Calculated properties

a free-standing (011) film of 8 cation layers cut from polar orthorhombic (Pca21) HfO2, polar axis c, with 3 HCl taken up on each face per 37 Å² cell
functional: r2SCAN+rVV10
remark: not checked against measurements; includes the effect of the field from its faces' net charge; it may have no barrier to the lower form; only metastable
excess normal force per unit width per face along the 5.22 Å cell edge (positive in tension): -1.79 N/m
half the slab's total excess 2D stress perpendicular to the 5.22 Å lattice vector (tensile positive): -2.21 N/m
magnitude of the shear component of the excess stress per face along the 5.22 Å axis: 0.29 N/m